Calculated properties

PBE0-D3(BJ)//ωB97X-D3(BJ) gives F atom elimination from SiF2ClBr upon gas-phase electron capture to leave the SiFClBr⁻ anion (remark: not checked against measurements) a thermochemical onset at 0 K of 3.64 eV.

r2SCAN-D4/SMD//B3LYP-D4 with 12 explicit outer waters gives the ionization equilibrium [Pt(OH)5(H2O)]⁻ ⇌ H⁺ + [Pt(OH)6]²⁻ in water (remark: the same calculation in ωB97M-V/SMD missed its lab check; the method's mean absolute error on like measurements is 2.6 log units) a pKa (25 °C) of 5.7.

GGA-PBEsol predicts that Si substituting for Ni at the coincidence interface of Pnma NiSi(010) with Ta-terminated WC-type TaN(0001) (one antisite atom per 1.42 nm², matched at 5:19 surface cells, rotated by 7.4°, TaN strained by 3.5% and -3%) (remark: the same calculation in r2SCAN missed its lab check; an idealized interface, with no sites tried inside the TaN; a lower, rearranged form on a fracture surface isn't counted; the conductor would break within itself first) has a Rice–Wang ΔW_sep per antisite atom, antisite on the NiSi fracture surface (negative = embrittling) of -0.31 eV.

r2SCAN with half a core hole gives an O atom (neighbours Ga at 1.87 Å (which has 5 O), Ga at 1.88 Å (5 O), In at 2.35 Å (6 O)) in amorphous In-Ga oxide (In:Ga = 3:1) (defect-free, quenched sample 1, 1 eV broadening, energy scale calibrated to ZnO's measured peak) (remark: such values missed their lab check; a learned potential made the glass) an oxygen K-edge XAS onset (0.25 Mb cross-section threshold) of 532.08 eV, an intensity-weighted mean energy of the O K-edge absorption (528–548 eV) of 539.16 eV, a X-ray absorption peak energy Ep (O K edge, 1st of 4 peaks) of 534.8 eV, an O K-edge NEXAFS peak energy (2nd peak out of 4) of 537.8 eV, an E_peak (O K-edge absorption, peak 3 of 4) of 541.0 eV and an O K-edge XANES peak energy (peak 4 of 4) of 544.9 eV.